{"formula": "BaSr2Sn6", "sg": "#191", "xc": "DFT (r2SCAN)", "shortest Sn–Sn bond length [angstrom]": 2.86, "minimum strontium–tin bond distance d_min [angstrom]": 3.72, "minimum barium–tin bond distance d_min [angstrom]": 3.75}
{"formula": "La6Ge2SiTe3", "sg": "#12", "xc": "r2SCAN+rVV10", "reflectance trough wavelength [nm]": 620, "reflectance at the dip minimum [%]": 29}
{"formula": "PbSeCl", "sg": "#12", "xc": "r2SCAN+rVV10", "occupied Cl 3p band center relative to the valence band maximum [eV]": -3.28}
{"formula": "KNa2CrF6", "sg": "#14", "xc": "r2SCAN+U", "VB effective density of states at room temperature [cm⁻³]": 2.2e+21, "energy separation to the next valence band of the same spin [eV]": 0.00, "energy separation between the spin-up and spin-down valence-band maxima [eV]": 2.30}
{"formula": "HfPt2Au", "sg": "#123", "xc": "DFT (r2SCAN)", "Hf 5d orbital occupancy per atom": 2.9, "barycentre of the filled part of the Hf 5d band referenced to the Fermi energy [eV]": -3.65, "Pt 5d orbital occupancy per atom": 9.0, "barycentre of the filled part of the Pt 5d band referenced to the Fermi energy [eV]": -3.51, "Au 5d orbital occupancy per atom": 9.6, "barycentre of the filled part of the Au 5d band referenced to the Fermi energy [eV]": -4.80}
{"formula": "Ba2InZrO6", "sg": "#225", "xc": "hybrid DFT (HSE06)", "calculated E_g [eV]": 0.00}
{"formula": "Na2HBO2", "sg": "#63", "xc": "DFT (r2SCAN)", "minimum hydrogen–boron bond distance d_min [angstrom]": 1.25, "minimum boron–oxygen bond distance d_min [angstrom]": 1.35, "minimum sodium–hydrogen bond distance d_min [angstrom]": 2.19}
{"formula": "Hg2TlBr", "sg": "Cmcm", "xc": "r2SCAN+rVV10", "E_f [eV atom⁻¹]": -0.43}
{"formula": "Ir2TaSi", "sg": "#63", "xc": "DFT (r2SCAN)", "mean Bader atomic volume of iridium [Å3]": 18.8, "mean Bader atomic volume of tantalum [Å3]": 12.8, "mean Bader atomic volume of silicon [Å3]": 8.5}
{"formula": "BaMg2Ag4Zn", "sg": "#166", "xc": "DFT (r2SCAN)", "minimum silver–zinc bond distance d_min [angstrom]": 2.58, "minimum magnesium–silver bond distance d_min [angstrom]": 2.78, "minimum barium–silver bond distance d_min [angstrom]": 3.52}
{"formula": "Ra3Fe2O8", "sg": "#166", "xc": "r2SCAN + SOC", "m_L(Fe) with spins along the c direction [Bohr magnetons]": -0.012, "orbital contribution to the Fe magnetic moment with spins oriented along the a axis [Bohr magnetons]": -0.022}
{"formula": "Bi2Cu2ScO4Te2", "sg": "I4/mmm", "xc": "r2SCAN+rVV10", "ħω_p [eV]": 2.80, "Fermi-surface rms average of v_F [×10⁵ m/s]": 5.71, "product of electrical resistivity ρ and carrier mean free path λ [×10⁻¹⁶ Ω m²]": 37.5, "min. plasma freq. [eV]": 0.61, "largest principal plasma frequency [eV]": 3.40, "ρλ along the most favorable axis [×10⁻¹⁶ Ω m²]": 25.7}
{"formula": "C11H16BrClNOPt", "sg": "#2", "xc": "r2SCAN+rVV10", "mean Bader atomic volume of nitrogen [Å3]": 11.5, "mean Bader atomic volume of hydrogen [Å3]": 6.5, "mean Bader atomic volume of platinum [Å3]": 19.9, "mean Bader atomic volume of carbon [Å3]": 9.4, "mean Bader atomic volume of oxygen [Å3]": 13.7, "mean Bader atomic volume of bromine [Å3]": 36.6}
{"formula": "Ba2RhCu", "sg": "Amm2", "xc": "DFT (r2SCAN)", "Ba-5d N(E_F) per eV per Ba atom": 0.24, "Rh-4d N(E_F) per eV per Rh atom": 0.22, "Cu-3d N(E_F) per eV per Cu atom": 0.065}
{"formula": "Rb2ZnPH", "sg": "#11", "xc": "r2SCAN+rVV10 shifted to the HSE06 gap", "calculated onset energy in excess of the band gap E_g [eV]": 0.16, "photon energy at which the direct absorption coefficient reaches 10 μm⁻¹ [eV]": 2.76, "coefficient of direct absorption for 589 nm light [per μm]": 0.00, "ideal solar cell efficiency η (thickness L = 0.5 μm, direct absorption) [%]": 8.2}
{"formula": "Sr5Nb4O15", "sg": "#164", "xc": "DFT (r2SCAN)", "electron density-of-states effective mass [m_0]": 1.4, "N_c at room temperature [cm⁻³]": 4.3e+19, "gap to the next-higher conduction band [eV]": 0.03, "m_h [m_0]": 3.3, "m_h* (DOS) [m_0]": 2.8, "VB effective density of states at room temperature [cm⁻³]": 1.2e+20}